{"formula": "amorphous Si93N7 at 2.383 g/cm³", "xc": "r²SCAN with HSE06's shift", "remark": "a learned potential made the glass; this method failed a lab check: refractive index", "refractive index at a wavelength of 633 nm": 4.131}
{"formula": "melt-quenched amorphous 75.8HfO2–20.5Ta2O5–3.7Al2O3 (mol%)", "xc": "r2SCAN", "remark": "a learned potential made the glass", "low-frequency dielectric constant": 17.6}
{"formula": "melt-quenched amorphous Ge36Se64", "xc": "HSE06", "remark": "a learned potential made the glass", "calculated band gap excluding tail states [eV]": 2.19}
{"formula": "amorphous Si20In10Te70", "xc": "r²SCAN with HSE06's shift", "remark": "a learned potential made the glass", "refractive index at a wavelength of 1550 nm": 3.318}